Simulation summary

CrU2N2 in I4/mmm / DFT (r2SCAN) / density ρ: 12.19 g/cc / cohesive energy of the solid: 5.88 eV per atom / density of states at the Fermi level: 0.848 per eV per atom